According to PBEsol ΔSCF on HSE06 geometries, a Si atom (bonded to 1 O at 1.71 Å and 3 Si at 2.33 to 2.41 Å; 4.4 Å from the defect's centre; 2.7 Å into the Si from the interface) at a regular Si-Si bond with added H (charge +1; 1.9 Å into the Si from the interface) in a stack of model 2 of the SiO2/Si(001) interface (remark: atoms' shifts narrowly missed their lab check; one small model of the interface; the frozen core made Si's shifts 12% too large in test molecules) has a Si 2p core-level shift relative to the mean binding energy inside defect-free Si of 1.24 eV, an initial-state Si 2p CLS vs. the mean line of the defect-free Si interior of 1.02 eV and a final-state contribution to the Si 2p core-level shift relative to the mean line inside defect-free Si of 0.22 eV.